Computed values

ωB97M-V/SMD//B3LYP-D4 with no outer waters gives [Ge(C$_3$H$_2$O$_4$)(H$_2$O)] (solvent: water) (trigonal pyramidal, singlet, ligand bound by 2 carboxyl O; ligand, in any protonation state: malonate) a Wiberg bond order between germanium and the coordinated carboxyl oxygen of 0.62 and a Ge–O(H2O) WBI of 0.41.